First-principles data

Pt5Sn2 (P4/mmm), Pd substituting for Pt (12-fold site), 1 in 20; HSE06; substitution energy: -0.32 eV
GaAlB2As4 (Amm2, No. 38), Pb-for-Ga substitution, 1 in 4; PET-OMat-S+D3(BJ) (machine-learned potential); substitution energy: 2.20 eV
CsK4CuO2Se (P4/mmm, No. 123), F-for-O substitution, 1 in 8; SevenNet-l3i5 (machine-learned potential); substitution energy: -1.39 eV
antiperovskite La3InO, Bi-for-In substitution, 1 in 8; r²SCAN+SOC (remark: doubtful); substitution energy: -0.24 eV
Zr2BrCl5 (Amm2), S substituting for Br, 1 in 4; PET-OMat-S (machine-learned potential) (remark: doubtful: it includes the strain energy of another functional's geometry); substitution energy: 0.16 eV
GeSb4STe6 (P-3m1, No. 164), Bi-for-Sb substitution (next to 6 Te), 1 in 12; BLYP (remark: doubtful: it includes the strain energy of another functional's geometry); substitution energy: -0.27 eV
BaCaAg2As2 (P-3m1, No. 164), Au-for-Ag substitution, 1 in 8; MACE-MPA-0 (machine-learned potential); substitution energy: -0.33 eV
MgVO2 (C2/m, No. 12), Y-for-Mg substitution, 1 in 8; r2SCAN; substitution energy: 1.51 eV
Sn2Pt2S5Se3 (Pm), P substituting for S (site 2 of 5), 1 in 10; MACE-MPA-0+D3(BJ) (machine-learned potential); substitution energy: 1.23 eV
CsCl-type RuSi, In-for-Ru substitution, 1 in 16; MACE-MPA-0 (machine-learned potential); substitution energy: 4.79 eV
cubic perovskite BaNbO3, Cs-for-Ba substitution, 1 in 8; SevenNet-0 (machine-learned potential); substitution energy: 2.14 eV
Hg2As3Br (C2/c), Zn substituting for Hg, 1 in 12; r²SCAN+D3(BJ) (remark: doubtful: it includes the strain energy of another functional's geometry); substitution energy: -0.42 eV